Calculated properties

Formula & Symmetry & System & Theory & Remark & Result \\
\hline
Pca2₁ ZrO2 with Ce on 6.25% of cation sites, the dopants filling neighbouring cation planes one after another along b & - & fully relaxed Zr30Ce2O64 supercell & hybrid DFT (HSE06) & not checked against measurements & a lattice parameter 5.287 angstrom; b-axis length 5.082 angstrom; c 5.107 angstrom \\
beta-Ga2O3 & C2/m & substitutional sodium impurity at the gallium site, charge -1, spin 1/2, on the Ga site with 6 O at a mean 2.00 Å, about C1 symmetry, nucleus: Na with 6 O at 2.11 to 2.28 Å, part of the defect, 2.28 Å from the atom with the most spin & PBEsol on HSE06 geometries & the isotropic part lacks core polarization & isotropic hyperfine constant A_iso of ²³Na -2.94 MHz; b(²³Na) [A∥ = a + 2b] 1.44 MHz \\
antipolar orthorhombic (Pbca) HfO2 & - & clamped to the polar phase's (001) plane at 0% biaxial strain, in its own lowest orientation & DFT (LDA) & not checked against measurements & min(apc, bpc, cpc) 4.955 angstrom; intermediate edge length of the pseudocubic cell 4.977 angstrom; max(apc, bpc, cpc) 5.182 angstrom \\
the gas-phase dissociative electron attachment e⁻ + TaBr → Ta⁻ + Br & - & - & ωB97M-V//ωB97X-D3(BJ) & not checked against measurements; includes a large, rough spin-orbit shift; a ground state's spin is unsure; an atom's spin-orbit lowering may be too small & thermochemical reaction threshold ΔE(0 K) 3.71 eV \\
In DB (neighbors: 2 P, 1 O) near the HfO2/InP(001) interface (In-terminated InP) & - & 0.9 Å into the InP from interface 2, the lower cation-terminated (001) face of InP against HfO2, total charge +1, reaction: In-H + H in a bond of the channel → bare In + H2 & hybrid DFT (HSE06) & one path at one site in one model; the bonds that change differ from those named; the products have a lower arrangement; not checked against measurements & energy of the final state with respect to the bare neutral dangling bond, a free H2 molecule and a hole at the InP valence band maximum -1.47 eV \\
formation of SiHN(CH3)2* and H* from adsorbed SiH2N(CH3)2 on (010)-oriented ScSi with Sc/Si surface termination (Miller indices for c < a < b) & - & - & harmonic transition-state theory on RPBE//rev-vdW-DF2 & the program warned about an electronic state & decadic logarithm of the forward rate coefficient in s⁻¹ at 200 °C 8.1; decadic logarithm of the forward rate coefficient in s⁻¹ at 300 °C 8.8; decadic logarithm of the forward rate coefficient in s⁻¹ at 400 °C 9.3; base-10 logarithm of the per-site reverse rate constant in s⁻¹ at 300 °C and unit coverages 8.0 \\
CoSi2 & Fm-3m & free-standing 3.1 nm thick (100) film, 23-atomic-layer slab, Si termination on both surfaces, 300 K, current ∥ [001] & DFT (r2SCAN) & not checked against measurements & Sharvin conductance per width GSh/W at a Fermi-level offset of -0.2 eV 34.8 G₀/nm; Sharvin conductance per width GSh/W at a Fermi-level offset of -0.1 eV 32.6 G₀/nm; Sharvin conductance per width GSh/W at a Fermi-level offset of +0.1 eV 29.9 G₀/nm; Sharvin conductance per width GSh/W at a Fermi-level offset of +0.2 eV 28.2 G₀/nm \\
loss of one I atom from adsorbed AlClI to the Al/Sc-terminated Al3Sc(111) surface, leaving AlCl* and I* & - & - & harmonic transition-state theory on rev-vdW-DF2 & this method missed its lab check on barriers & decadic logarithm of the forward rate coefficient in s⁻¹ at 200 °C 12.2; decadic logarithm of the forward rate coefficient in s⁻¹ at 300 °C 12.3; decadic logarithm of the forward rate coefficient in s⁻¹ at 400 °C 12.3; base-10 logarithm of the per-site reverse rate constant in s⁻¹ at 300 °C and unit coverages 10.2 \\
gas-phase GeH3Cl fragmenting into GeH3 and atomic chlorine & - & - & ωB97M-V//ωB97X-D3(BJ) & not checked against measurements & bond dissociation energy at 0 K 4.10 eV \\
Σ13 (320) twin boundary in B20 CoSi & - & - & LDA + Landauer transport & the same calculation in r2SCAN missed its lab check on pure metals' clean boundaries; sensitive to the cell, as the crystal has few channels; its magnetic state is unsure & Sharvin-corrected specific resistance 45.2 fΩ m²; electron reflection coefficient R (mean) 78.0 %; ballistic Landauer conductance per unit area 0.01727 ×10¹⁵ S/m² \\
bare C54-TiSi2(001) & - & reaction C5H13O2Si* → C3H7* + C2H6O2Si* at a full inhibitor layer of trimethoxy(propyl)silane (bound by Si(nPr)(OMe)3 → SiC5H13O2* + CH3O*; 1.3 per nm²), 1.57 nm² cell & transition-state theory on r2SCAN+rVV10 & this method missed its lab check on layers' densities and losses; the slab has a lower form & Arrhenius activation energy Ea,f of the forward step, T = 250 °C 1.86 eV; decadic logarithm of the prefactor k0 (in s⁻¹) for the forward step at 250 °C 13.2; log10 of the forward rate constant in s⁻¹ at 250 °C -4.7; log10 of the forward turnover frequency in s⁻¹ at 250 °C, neglecting the reverse reaction -4.7 \\
an adlayer of NO on Si-terminated HfSi(210) (axes b < c < a) & - & 1.07 nm² cell & optB88-vdW//rev-vdW-DF2 & not checked against measurements; the surface itself rearranges & average E_ads at 11.2 adsorbates/nm², negative for exothermic adsorption -2.17 eV \\